Calculated properties

Calculations on ABC-type thermal ALD of Mo on Mo(321) (A = Mo(CH2CHCH2)Cp(CO)2, B = O2, C = H2) (doses: 10 Pa for 2 s then 100 Pa for 10 s then 100 Pa for 10 s, with 5 s purges) with a mean-field microkinetic model on rev-vdW-DF2 (worse than guessing on published processes) (remark: this model missed its lab check; every site acts as a step edge in the model; the precursor already loosens a ligand as it lands; the model has no sink for the precursor's carbon, so any that stays limits growth; no sign that the precursor is stable; saturation is unsure, as dense layers rebuild the surface; rests on which adsorbates are assumed to crowd each other; the precursor may go on decomposing, so the real window may end far lower; the film may be impure) yield a maximum ALD window temperature in a 50–400 °C scan of 400 °C.